With r2SCAN meta-GGA, we obtain for Pd2SiGe (Pmc21) (1/1 SL) an E_form of -0.46 eV per atom. With PET-OMat-S (machine-learned potential), we obtain for RbAuTe (Pmma) (remark: doubtful: it relaxed to a cell whose proportions differ from the given one's by over 8%) an E_form of -0.70 eV per atom. With revPBE, we obtain for ScGaO3 (R3c) (remark: doubtful: it includes the strain energy of another functional's geometry) an E_form of -2.47 eV per atom. With PBEsol+D3(BJ), we obtain for InAlGaN3 (Pmm2) (1 + 1 superlattice) (remark: doubtful: it includes the strain energy of another functional's geometry) an E_form of -0.68 eV per atom. With revPBE, we obtain for MoWRu4Co2 (P-6m2) (1/1 SL) an E_form of 0.14 eV per atom. With DFT-LDA, we obtain for ZrHf2PdSi4 (Pm) (remark: doubtful: it includes the strain energy of another functional's geometry) an E_form of -0.68 eV per atom. With MACE-MPA-0 (machine-learned potential), we obtain for SnPbSTe (Pm) (4/4 SL) an E_form of -0.39 eV per atom. Calculations on MgPb2ZnTe4 (Cm) with DFT (PBE) yield an E_form of -0.48 eV per atom.